First-principles data

monoclinic HfO2(010) between Pt(111) electrodes, Hf atom (bonded to 5 O at 1.99 to 2.22 Å, 1 H at 2.31 Å and 1 Pt at 3.00 Å; bonded to the added H; 3.0 Å into the monoclinic HfO2(010) from the electrode's outer plane) at H on O's site (1.7 Å into the monoclinic HfO2(010) from the electrode's outer plane) in a stack by PBEsol ΔSCF on r2SCAN geometries (remark: atoms' shifts narrowly missed their lab check; one small model of the interface; the shift's zero is unsure by a few tenths of an eV; the frozen core made Hf's shifts 21% too large in test molecules) → Hf 4f core-level shift relative to the mean binding energy 3 to 5.5 Å from the metal in defect-free monoclinic HfO₂(010) -0.07 eV, Hf 4f binding-energy shift excluding final-state screening, referenced to the average 3 to 5.5 Å from the metal in monoclinic HfO₂(010) without the defect 0.38 eV, core-hole screening contribution to the Hf 4f BE shift, referenced to the average over sites 3–5.5 Å from the metal in defect-free m-HfO₂(010) -0.45 eV
clean C54-TiSi₂(001), surface Si atom (bonded to 2 Si and 4 Ti, and to Si of the adsorbate; 0.2 Å below the adsorbate-free surface's top heavy atom) beside intact adsorbed SiH2(NHtBu)2, coverage 0.64 per nm² by r2SCAN ΔSCF on r2SCAN+rVV10 geometries (remark: its lab check passed, but had no case like this; the thin slab distorts; the surface is metastable, as it has a lower form; at best metastable, as a reacted form is lower) → BE(Si 2p3/2) relative to the Fermi edge with single-line experimental calibration 98.89 eV, ΔEB(Si 2p3/2) relative to the substrate line -0.08 eV, initial-state term of ΔEB(Si 2p3/2) relative to the substrate line -0.01 eV, final-state relaxation term in BE(Si 2p3/2) − BE(substrate Si 2p3/2) -0.07 eV
reaction Zr(C2H5)Cp2Cl* → ZrCp2Cl* + C2H5* on Al-terminated D023-ZrAl3(110) by harmonic transition-state theory on r2SCAN+rVV10//rev-vdW-DF2 (remark: the same calculation in rev-vdW-DF2 missed its lab check on barriers) → log₁₀ of the forward rate constant kf (s⁻¹) at 200 °C 8.7, log₁₀ of the forward rate constant kf (s⁻¹) at 300 °C 9.3, log₁₀ of the forward rate constant kf (s⁻¹) at 400 °C 9.7, log₁₀(k_−1/s⁻¹), reverse step, per site with θ = 1 for each reacting adsorbate, T = 300 °C 3.2
2H-aluminum nitride, Y(Al)-v(N), charge -2, spin 1/2, about Cs symmetry, nucleus: N with 4 Al at 1.84 to 1.97 Å, 3.73 Å from the atom with the most spin, mean of 2 alike by r2SCAN on HSE06 geometries (remark: in a test radical the isotropic part was over 25% off the all-electron value) → isotropic part of the nitrogen-14 hyperfine tensor 2.73 MHz, axial part b of the ¹⁴N hyperfine interaction (A∥ = a_iso + 2b) 0.64 MHz
clean Ru(0001), ordered monolayer of the sulfonic acid C6H6O3S (R-SO3H → RSO3* + ½ H2, R = phenyl), 4.54 molecules per nm², 2 per cell by rev-vdW-DF2 (remark: not checked against measurements) → average reaction energy per adsorbate (uncoated surface and gas as reference, negative = favourable) -2.14 eV, grafting energy per unit area from the vapour onto the ungrafted surface (negative = favourable) -9.7 eV/nm², substrate workfunction (WF) before SAM deposition 5.33 eV
monoclinic hafnia, Lu(Hf)-Ta(Hf), charge -1, spin 1/2, about C1 symmetry, nucleus: O with 3 Hf at 2.11 to 2.27 Å and 1 Ta at 2.20 Å, 2.2 Å from the atom with the most spin by DD-PBE0 on HSE06 geometries (remark: the sign means little, as η is near 1) → ¹⁷O NQCC 1.10 MHz
first transition state in the aqueous cleavage of the Si-O bond of Si(OH)3-OB(OH)3⁻ (a cluster model of borosilicate glass) by HO2⁻ (keeping its O-O bond), 3 further explicit waters, etchant at 1 mol/L, associative path; at this point: Si-O forms by ωB97M-V/SMD//B3LYP-D4 (remark: continuum solvation is poor at so high a charge) → WBI of the Si–O bond to the leaving group 0.72, IAO-derived charge of the silicon center 1.87 e, IAO charge on the leaving O -0.91 e, Wiberg index of the developing Si···O bond 0.23
reaction of H₃O⁺(aq) with the AlP model cluster AlCl₂(H₂O)-PH₂ that hydrolyzes the Al–P bond, 3 further explicit waters, etchant at 1 mol/L, hydrolysis by LC-ωPBE-D3(BJ)/SMD//B3LYP-D4 (remark: this method missed its lab check; the change with temperature is unreliable; the metal has fewer neighbors than in many solids, so may react far more easily than its film; the metal may hold too few waters; ωB97M-V's barriers on metals are below measured ones) → log10(k_Eyring/s⁻¹) per bond at 80 °C with 1 mol/L etchant 6.0, log10(k_Eyring/s⁻¹) per bond at 160 °C with 1 mol/L etchant 5.3
diamond-cubic germanium, P(Ge)-v(Ge), in its lowest form at each charge by HSE06 hybrid DFT (remark: the spin is unsure) → ΔE_form at ε_vol = -1.5% (hydrostatic), q = -1, EF at VBM -149 meV, ΔE_form at ε_vol = +1.5% (hydrostatic), q = -1, EF at VBM 126 meV, formation energy relative to the unstrained crystal at -2% biaxial strain in the (001) plane, most stable orientation, defect charge -1, Fermi energy at the valence band edge -435 meV, formation energy relative to the unstrained crystal at +2% biaxial strain in the (001) plane, most stable orientation, defect charge -1, Fermi energy at the valence band edge -19 meV, E_form(ε = -1%) − E_form(ε = 0), uniaxial σ ∥ [110], q = -1, EF = EV, lowest-energy orientation -179 meV, E_form(ε = +1%) − E_form(ε = 0), uniaxial σ ∥ [110], q = -1, EF = EV, lowest-energy orientation -34 meV
NH₂- and H-passivated Si(100)-2×1 with one of each per dimer, lined up on opposite sides of the dimer row, reaction N-H* + SiH3(NiPr2) → N-SiH3* + HNiPr2 (first ligand exchange), 1.18 nm² cell by r2SCAN+rVV10 → outward dipole moment change Δμ per cell after the reaction step, relative to the surface before it, excluding any gas-phase product -0.03 e Å
hafnon (hafnium orthosilicate), Fe(Hf), charge 0, spin 3, about C1 symmetry, nucleus: Si with 4 O at 1.59 to 1.67 Å, 3.28 Å from the atom with the most spin by HSE06 hybrid DFT (remark: the ground state is unsure; the isotropic part lacks core polarization) → ²⁹Si HFC Axx (principal value of smallest magnitude) 3.81 MHz, intermediate-magnitude principal value of the ²⁹Si hyperfine tensor 4.59 MHz, ²⁹Si principal hyperfine coupling constant of largest magnitude 4.96 MHz
Pca2_1 ZrO₂(111) ferroelectric capacitor with Cr(111) electrodes under short-circuit boundary conditions, 6 cation planes thick, bcc Cr strained to fit the film, abrupt single-domain model, polarization counted from cubic fluorite by spin-polarized r2SCAN+rVV10 on geometries relaxed without spin (remark: the same calculation in HSE06 missed its lab check; the electrode is strained by up to 6.5%; an electrode reconstructed; sensitive to spin) → electron injection barrier at the electrode from which the polarization points away 0.82 eV, φBn at the interface where P points from the film into the electrode 1.33 eV, Schottky barrier for holes ΦBp (P away from the contact) 3.58 eV, Φp (P pointing toward the interface) 3.07 eV
a shorted capacitor of polar (Pca21) HfO2 (001) between Si-ended WSi2(001) electrodes, 8 cation planes thick, tetragonal WSi2 strained to fit the film, abrupt single-domain model, polarization counted from cubic fluorite, polarized from bottom to top, with one O moved from the film's outermost layer into the electrode at the bottom interface, one per 52 Å², neutral cell by r2SCAN+rVV10 (remark: this method missed its lab check) → reaction energy for oxygen transfer from the film into the electrode 4.00 eV
gas-phase protolysis Mo((CH3)3CN)2(N(CH3)2)2 + H2O2 → Mo((CH3)3CN)2(N(CH3)2)(OOH) + HN(CH3)2 by transition-state theory with Eckart tunneling on ωB97M-V//ωB97X-D3(BJ) (remark: this method missed its lab check on rates; overstated, as the saddle lies below the reactants) → log10 of the high-pressure-limit rate constant (cm³ molecule⁻¹ s⁻¹) at 100 °C -15.6, log10 of the high-pressure-limit rate constant (cm³ molecule⁻¹ s⁻¹) at 200 °C -15.7, log10 of the high-pressure-limit rate constant (cm³ molecule⁻¹ s⁻¹) at 300 °C -15.8, log10 of the high-pressure-limit rate constant (cm³ molecule⁻¹ s⁻¹) at 400 °C -15.7
β-silicon nitride, Hf(Si)-P(Si), charge -3, atom: Hf with 6 N at 1.94 to 2.85 Å, part of the defect by r2SCAN ΔSCF (remark: such values missed their lab check, which had only other elements; the frozen core may make Hf's shifts 10 to 20% too large) → Hf 4f BE shift referenced to the hafnium-on-silicon defect with charge 0 -1.79 eV, initial-state component of the Hf 4f XPS chemical shift, referenced to hafnium substituting for silicon in the 0 charge state -1.59 eV, final-state relaxation contribution to the Hf 4f BE shift (reference: Hf on the Si sublattice at charge 0) -0.20 eV
SiF-covered Si/Ti-terminated Ti₅Si₃(0001), 1.44 nm² cell by r2SCAN+rVV10//rev-vdW-DF2 (remark: not checked against measurements; a forced packing, past saturation; run without spin, with rev-vdW-DF2's change with spin added; the program warned about an electronic state) → integral formation energy per adsorbate at 15.3 nm⁻² coverage, vs. HF(g), SiH₄(g) and H₂(g) -1.18 eV